Computed values

We ran PBEsol+D4 on Hg3Ga3TeSe2I3 (P31m) and found that its energy of formation is -0.43 eV per atom. We ran MS-PBEl on BaSrAuAg (F-43m) and found that its energy of formation is -0.44 eV per atom. When Hf4Pt3NiGe4 (R3m) is calculated with PET-OMat-S (machine-learned potential), the energy of formation is -0.90 eV per atom. We ran HSE06 on ScNiRh2B2 (Cccm) and found that its energy of formation is -0.72 eV per atom. We ran PET-OMAD-S (machine-learned potential) on BaAgAuSe2 (Cmme) and found that its energy of formation is -0.82 eV per atom. When Au8MnCu3 (C2/m) is calculated with PBEsol, the energy of formation is -0.03 eV per atom. We ran MS0 on CsRb2Au3As2 (R-3m) and found that its energy of formation is -0.58 eV per atom. We ran SevenNet-l3i5 (machine-learned potential) on MgCu2SnSe3Te (Cm) and found that its energy of formation is -0.46 eV per atom.